Within r²SCAN, the (100) face of BaTi6O13 [P-1, no. 2] (top layer O, then O and TiO, from the bulk band edges) is found to have an E_vac − E_CBM of 4.3 eV.
The (110) face of Hf3O3N2 [Cmcm, no. 63] (top layer 2 N, then O) was studied in r²SCAN, where its occupied surface-state energy relative to the VBM equals 0.29 eV and its mean in-plane tensile surface stress equals 1.5 N/m.
Within PBE0, O on N's site next to a vacancy of N in β-Si3N4 [P63/m] (remark: the host may rearrange around O_N–v_N(-3); the host may rearrange around O_N(-1)) is found to have a binding energy (O(N) (q = -1) + V(N) (q = -2) ⇌ (O(N)-V(N)) (q = -3), > 0 is attractive) of 1.01 eV.
A random solid solution of (Ba0.35Ca0.65)2CuO3 [Immm, no. 71] was studied in r²SCAN, where its mean absolute spin magnetic moment within Cu atomic spheres equals 0.45 μ_B.
Si on Al's site in CuAlGeS4 [I-4] was studied in HSE (remark: further charges may be stable), where its ε(-1/+1) − Ev equals 2.30 eV, its Ec − ε(-1/+1) equals 0.67 eV, its ε(-2/-1) − Ev equals 2.89 eV, its Ec − ε(-2/-1) equals 0.09 eV, its ε(-3/-2) − Ev equals 2.89 eV and its Ec − ε(-3/-2) equals 0.08 eV.
A Mg self-interstitial (Mg(i)) in SrMgGe [Pnma, no. 62] was studied in r2SCAN with HSE06 band edges (remark: further charges may be stable), where its ε(+1/+2) − Ev equals 0.37 eV, its Ec − ε(+1/+2) equals 0.02 eV, its ε(0/+1) − Ev equals 0.39 eV and its Ec − ε(0/+1) equals 0.01 eV.
Within r2SCAN with HSE06 band edges, a Mg self-interstitial (Mg(i)) in Bi2MgO4 [C2/m, no. 12] (in the growth that favours it most) (remark: further charges may be stable) is found to have a formation energy with the Fermi level at midgap of 1.88 eV.
Within DD-RSH-CAM, a Ni substitutional on Si (NiSi) in 3C-SiC is found to have a zero-phonon line (ZPL) for electron capture at q = 0 of 1.49 eV, a relaxation energy E_rel (electron capture, initial charge 0) of 0.24 eV, a mean phonon energy ħω for electron capture at q = 0 of 75 meV, a lower bound to the Huang-Rhys S factor for electron capture at a centre in charge state 0 of 3.2, a classical barrier for nonradiative electron capture in the 0 charge state of 1.62 eV and a luminescence peak if a centre of charge 0 captures an electron radiatively of 1.25 eV.
A Na self-interstitial (Na(i)) in Na3As [P6_3/mmc, no. 194] (in the growth that favours it most) was studied in r2SCAN with HSE06 band edges, where its formation energy at the VBM for charge state +1 equals -0.50 eV and its formation energy at the VBM for charge state 0 equals 0.23 eV.
Within r²SCAN, the (10-11) face of TiTaGaC [P6_3mc, no. 186] (top layer Ta, then C) is found to have a work function of 3.8 eV.
Within r²SCAN, the (010) surface of Al2Ge2O7 [P21/c] (ending in 2 O over Al) is found to have a surface energy γ of 1.2 J/m².
Within r²SCAN, a random solid solution of Cr0.25Mn0.75B4 [Pnnm, no. 58] is found to have an average chromium–boron nearest-neighbour (NN) separation of 2.16 angstrom and an average manganese–boron nearest-neighbour (NN) separation of 2.15 angstrom.
Within r2SCAN with HSE06 band edges, a N substitutional on O (NO) in Sr3W2O9 [C2/c, no. 15] (site 8f at 0.16 0.01 0.41, in the growth that favours it most) (remark: further charges may be stable) is found to have a formation energy at the VBM for charge state +3 of -4.26 eV, a formation energy at the VBM for charge state +2 of -2.14 eV, a formation energy at the VBM for charge state +1 of 0.15 eV, a formation energy at the VBM for charge state 0 of 2.51 eV and a formation energy at the VBM for charge state -1 of 3.92 eV.
Within r2SCAN+U, the (110) face of MnFeSi2O6 [C2/c, no. 15] (top layer O, then Mn) is found to have an outward relaxation of surface O atoms relative to the slab center of 0.07 angstrom.
ZrGeTe3Se [Cmc2_1, no. 36] was studied in HSE, where its calculated bandgap in the monolayer limit equals 1.14 eV.
Within DD-RSH-CAM, an O monovacancy (VO) in alpha-LaB3O6 (site 8f at 0.11 0.11 0.72) (remark: further charges may be stable) is found to have an ε(0/+2) − Ev of 5.50 eV and an Ec − ε(0/+2) of 4.13 eV.
A self-trapped hole polaron in Ca4PdN2 [Cmcm, no. 63] was studied in r²SCAN (remark: no self-trapped carrier was found), where its trapping energy equals 0.00 eV.
Ce on Mg's site in wolframite-type MgWO4 [P2/c] was studied in r2SCAN with HSE06 band edges (remark: further charges may be stable), where its full width at half maximum of the emission band at 300 K for hole capture at charge +1 equals 0.61 eV.
A Mg substitutional on Al (MgAl) in Cu2GaAlSe2S2 [C2, no. 5] was studied in r2SCAN with HSE06 band edges, where its ε(-1/0) − Ev equals 0.10 eV and its Ec − ε(-1/0) equals 2.07 eV.
The (111) face of CuNiCr4Se8 [F-43m, no. 216] (top layer Cr, then Ni) was studied in r²SCAN, where its work function equals 4.0 eV.
An O monovacancy (VO) in PbUO4 [Pbcm, no. 57] (site 8e at 0.3 0.09 0.58) was studied in r2SCAN with HSE06 band edges (remark: further charges may be stable), where its ε(+1/+2) − Ev equals 1.51 eV and its Ec − ε(+1/+2) equals 1.63 eV.
The (100) face of BaMg5Ag2 [Immm, no. 71] (top layer BaMg5Ag2, then BaMg5Ag2) was studied in r²SCAN, where its work function equals 3.3 eV.
Within r2SCAN+rVV10, the (101) face of Ba2HfS4 [I4/mmm, no. 139] (top layer a half-occupied layer of S, then Ba, from the bulk band edges) is found to have an ionization energy of 4.9 eV.
Within r²SCAN, the (001) face of Sr3Cd8Ge4 [I4/mmm, no. 139] (top layer a half-occupied layer of Cd, then 2 Cd) is found to have a work function of 3.9 eV.